SnSeTe, atomically thin sheet, on the lattice of MoSeTe; GGA-PBE; average DOS within approximately ±0.2 eV of the Fermi level: 0.533 states/eV per atom